First-principles data

Task: estimate the r2SCAN+rVV10 result for the reaction N-Hf(NMe2)3* + NH3 + NH3 → N-Hf(NH2)(NMe2)2* + HNMe2 + NH3 (co-reactant's ligand exchange; following N-H* + Hf(NMe2)4 → N-Hf(NMe2)3* + HNMe2; the grafted Hf is bonded to one NH and one NH2 of the surface) on β-Si3N4(0001) surface with 6.0 NH2/nm² and 6.0 NH/nm² (surface supercell of 1.50 nm²).
Answer: length of the new Hf-N bond in the product 2.04 Å